Crystal	Symmetry	Case	Functional	Calculated widest band gap in the vicinity of the Fermi level [eV]	Calculated HOMO-LUMO gap [eV]
Bi₃SbTe₆	-	neutral v_Te (site 5 of 6) in a sheet, periodic cell with 20 atoms	PBE0@PBE	1.165	1.165
Bi4Se3Te3	Cm	-	HSE06	0.633	0.633
Li₂TaNbO₆	R3, No. 146	neutral v_Nb, periodic cell with 40 atoms	PBEsol	2.221	0.000
Zn₂SSe	R3m, No. 160	neutral v_Zn (next to 1 S and 3 Se), periodic cell with 28 atoms	mBJ	3.023	0.000
SiGe₂	P3m1, No. 156	-	WC	0.293	0.293
InGaAl₂N₄	I-4, No. 82	-	HSE06@PBE	3.121	3.121
GeSi₂N₄	Imma, No. 74	-	PBEsol	1.836	1.836
PbSi5C6	P3m1	neutral Si-on-C antisite (site 1 of 6), 36-atom cell	PBE	0.228	0.228